Calculated properties

AlInCa in P63mc; r2SCAN, from the optical spectrum; Drude plasma energy ħω_p: 2.21 eV
Zn4B6O13 in I-43m; r2SCAN, of the electrons alone, at long wavelengths; double refraction: 0.000; refr. index: 1.763 [lab value: refractive index = 1.7464 (at 589 nm)]
InBi2NaO6 in P3; DFT (r2SCAN); G-modulus: 49 GPa; Young's modulus: 126 GPa
zirconium monophosphide in Fm-3m; DFT (r2SCAN); formation energy from the elements: -1.5 eV atom⁻¹